| compound | symmetry | case | theory | remark | E_form [eV atom⁻¹] |
|---|---|---|---|---|---|
| GeSSe | P21/m | sheet, 1 layer | PET-MAD-S 1.6 (machine-learned potential) | doubtful: it includes the strain energy of another functional's geometry | -0.20 |